Calculated properties

ZrB₃ (space group C2/m, monoclinic) | r²SCAN | V/N: 9.4 A^3/atom
BaSn₂AsN (space group P3m1, trigonal) | r²SCAN | V/N: 28.5 A^3/atom
TiV₃S₄ (space group P3̄m1, trigonal) | r²SCAN | V/N: 15.8 A^3/atom
MgV₂S₃ (space group R3̄c, rhombohedral) | r²SCAN | V/N: 16.4 A^3/atom